We ran r2SCAN+rVV10 on a parallel bilayer of WS2 sliding from AbA BcB to AbA CaC stacking (at +4% biaxial strain, sites lettered from the bottom, anions in capitals) (remark: this method missed its lab check) and found that its width of a shear domain wall (Frenkel-Kontorova model) is 3.91 nm.
We ran HSE06 ΔSCF on r2SCAN geometries on a Zn atom (neighbours O at 1.92, 1.96, 2.03 and 2.28 Å; nearest metal Ga at 2.90 Å) in amorphous In-Ga-Zn oxide (In:Ga:Zn = 1:4:1) (defect-free, quenched sample 1) (remark: not checked against measurements; a learned potential made the glass) and found that its core-level Zn 2p binding-energy shift (relative to its element's mean in the defect-free film) is 0.44 eV.
When gaseous Sc(OH)2 (name: dihydroxoscandium) is calculated with ωB97X-D3(BJ), the zero-point energy is 0.685 eV, the lowest harmonic wavenumber is 120 cm-1 and the highest harmonic wavenumber is 4003 cm-1.
When the gas-phase dissociation SiHEt → SiH + C2H5 is calculated with B2GP-PLYP-D3(BJ)//ωB97X-D3(BJ) (remark: not checked against measurements), the bond dissociation energy at 0 K is 2.83 eV.
We ran DFT (PBEsol) on the 8-formula-unit anatase TiO2 supercell with 5 Hf substituted for Ti (space group P2, single quasi-random configuration, referred to ideal anatase axes with a ≤ b, one domain at 0 K, cell clamped at its stress-free size and shape) (remark: the same calculation in r2SCAN+rVV10 missed its lab check) and found that its permittivity between fields of ±1 MV/cm (along b) is 24.1, its polarization induced by 1 MV/cm (along b, in the stiffer sense) is 2.04 μC/cm², its energy density stored at 1 MV/cm (along b, in the stiffer sense) is 1.02 J/cm³, its polarization induced by 1 MV/cm (along b, in the softer sense) is 2.05 μC/cm² and its energy density stored at 1 MV/cm (along b, in the softer sense) is 1.02 J/cm³.
We ran r2SCAN+rVV10 on antipolar o-ZrO2 (Pbca) with 3.12% of cation sites occupied by Gd and 3.12% by Ta (fully relaxed Zr30GdTaO64 supercell, one special quasi-random structure) (remark: not checked against measurements) and found that its shortest edge of the pseudocubic cell is 5.038 Å, its middle edge of the pseudocubic cell is 5.089 Å and its longest edge of the pseudocubic cell is 5.264 Å.
We ran r2SCAN+rVV10 on r2SCAN geometries on a single La impurity atom in H-free SiOC glass with 9% C (defect charge +1, ensemble average over cells) (remark: not checked against measurements; the glass is a bond-switching model; an electronic state is unsure; a lower path may be missing; charge or spin leaves the guest in some cells) and found that its barrier to migrate 10 Å from its lowest site is 3.33 eV.
When D019 Al3Y(0001) with one adsorbed N atom per cell (in-plane cell area 137 Å²) is calculated with PBEsol + Boltzmann transport (remark: the same calculation in r2SCAN missed its lab check on pure metals; includes a change of the whole surface's reconstruction), the diffuseness 1 - p of electron scattering (share of drift momentum lost, 0 if specular) is 0.708, the added resistivity times thickness per surface of a thick film is 43.15 μΩ cm nm, the diffuse-scattering cross-section per defect is 51.7 Å² and the rise in resistivity times thickness over the clean surface's, scaled to one defect per nm² is 31.51 μΩ cm nm.
When B2H6 adsorbed on fluorinated monoclinic ZrO2(-111), with 18.0 F per nm² (coverage 0.75 per nm², intact) is calculated with r2SCAN+rVV10 (remark: the surface is metastable, as it has a lower form), the net Bader charge on the adsorbate is 0.06 e and the vacuum level shift on adsorption is -0.29 eV.
When Rh on Si's site in beta-Si3N4 [P63/m] (net spin 1 μB at charge -4 and 0 μB at charge -5) is calculated with HISS (remark: an unsure charge correction), the mass-weighted displacement ΔQ between the charge states (-4/-5) is 2.72 amu^½ Å and the largest displacement of an atom between the charge states (-4/-5) is 0.24 Å.
We ran RPBE//rev-vdW-DF2 on the dissociation of adsorbed NH2 into adsorbed NH and H on Ir(111) and found that its activation barrier from the adsorbed reactant is 1.13 eV.
When an O atom (bonded to 1 In, 1 Ga and 1 Zn at 1.88 to 2.08 Å) in amorphous In-Ga-Zn-O (In:Ga:Zn = 2:2:1) (defect-free quenched configuration #1) is calculated with r2SCAN meta-GGA (remark: such values missed their lab check; a learned potential made the glass), the quadrupole coupling C_Q of ¹⁷O is 3.49 MHz and the field-gradient asymmetry η is 0.31.
We ran transition-state theory on r2SCAN+rVV10 (no better than guessing on published processes) on the initial uptake of HfCl4 after the inhibitor aniline (100 Pa; a full layer wherever it stays) on clean (001) surface of C54-phase TiSi2 compared with an amorphous SiO2 surface bearing 4.1 OH/nm² (P_prec = 10 Pa) (remark: this method missed its lab check on sticking probabilities; first steps on ideal surfaces, not a film's selectivity; one patch of a glass that a learned potential made; the limits are for a further step that takes 1 s or no time; the slab has a lower form; this approach missed its lab check on selectivity; uptake on TiSi2(001) is rough) and found that its lower limit of log10 of the uptake rate on TiSi2(001) over that on SiO2 (150 °C) is -34.2, its lower limit of log10 of the uptake rate on TiSi2(001) over that on SiO2 (250 °C) is -31.1, its lower limit of log10 of the uptake rate on TiSi2(001) over that on SiO2 (350 °C) is -28.9, its upper limit of log10 of the uptake rate on TiSi2(001) over that on SiO2 (150 °C) is -19.1, its upper limit of log10 of the uptake rate on TiSi2(001) over that on SiO2 (250 °C) is -16.4 and its upper limit of log10 of the uptake rate on TiSi2(001) over that on SiO2 (350 °C) is -14.4.
We ran RPBE + dilute-defect thermodynamics on interstitial Al in HfAl [Cmcm] (in an open site, not as a dumbbell, lowest such form found) (remark: not checked against measurements) and found that its effective (Arrhenius) formation energy at 300 °C (stoichiometric crystal) is 3.05 eV, its effective (Arrhenius) formation energy at 300 °C (0.2 at.% excess Al) is 2.46 eV and its effective (Arrhenius) formation energy at 300 °C (0.2 at.% excess Hf) is 3.65 eV.
We ran optB88-vdW//rev-vdW-DF2 on the reaction Zn(Me-amd)(C2H5)* → Zn(C2H5)* + Me-amd* on Cu(111) (Me-amd: N,N'-dimethylacetamidinate) (remark: the same calculation in rev-vdW-DF2 missed its lab check; no saddle, as the path falls straight to the products; a reactant or product has no intact minimum) and found that its energy of the proposed path's top relative to the gas-phase reactant is -2.01 eV.
We ran rev-vdW-DF2 on Ti(CH3CH(CH3)OH)(CH3CH(CH3)O)2(NH2) adsorbed on N/Ti-terminated TiN(100) (remark: this method missed its lab check) and found that its formation energy (against Ti(s), CH4(g), H2O(g), NH3(g) and H2(g)) is 0.26 eV.